Simulation summary

formula	case	method	remark	result
clean (1̄11) face of ZrO₂ in the monoclinic phase	surface Zr atom (bonded to 6 O, and to Cl of the adsorbate; 1.3 Å below the adsorbate-free surface's top heavy atom; one of 3 alike) beside intact adsorbed TiCl4, coverage 0.75 per nm²	HSE06 ΔSCF on r2SCAN+rVV10 geometries	its lab check passed, but had no case like this; less sure for a transition metal in a compound	ΔBE(Zr 3d5/2) vs. the substrate peak 0.09 eV
(101) facet of SiO₂ in the α-cristobalite phase capped with 4.9 F per nm²	Zr atom (in C9H17N2Zr; bonded to 2 N and 5 C, and to F of the surface) of reacted ZrCp(NMe2)3 (split into C9H17FN2Zr (with F from the slab, with no bond to the surface) and C2H6N (on Si)), coverage 0.61 per nm²	r2SCAN ΔSCF on r2SCAN+rVV10 geometries	not checked against measurements; other products may be lower; less sure for a transition metal in a compound	Zr 3d5/2 CLS relative to gas-phase ZrCp(NMe2)3 reference (Zr bonded to 3 N and 5 C) 0.98 eV; initial-state part of the Zr 3d5/2 shift (relative to Zr bonded to 3 N and 5 C in gaseous ZrCp(NMe2)3) 1.26 eV; final-state (screening) part of the Zr 3d5/2 shift (relative to Zr bonded to 3 N and 5 C in gaseous ZrCp(NMe2)3) -0.28 eV
bare Ge(100), with buckled dimers (p(2×2))	Zr atom (in Cl3Zr; bonded to 3 Cl, and to 3 Ge of the surface) of the adsorbed product of the step ZrCl4 → ZrCl3* + Cl*, coverage 0.78 per nm²	PBEsol ΔSCF on r2SCAN+rVV10 geometries	not checked against measurements; the product may have lower forms; less sure, as electrons probably drifted into a level that the hole pulls down; less sure for a transition metal in a compound	Zr 3d5/2 XPS peak shift in binding energy, referenced to Zr with 4 bonded Cl neighbours in ZrCl₄ vapour -3.71 eV
(NH₂ + H)/Si(100)-(2×1) (one pair per dimer, all NH₂ on one side of the row)	Zr atom (bonded to 4 N, and to N of the surface) of intact adsorbed Zr(NMe2)4, coverage 0.85 per nm²	PBEsol ΔSCF on r2SCAN+rVV10 geometries	not checked against measurements; less sure for a transition metal in a compound	core-level Zr 3d5/2 binding-energy shift relative to Zr bonded to 4 N in gaseous Zr(NMe2)4 -1.00 eV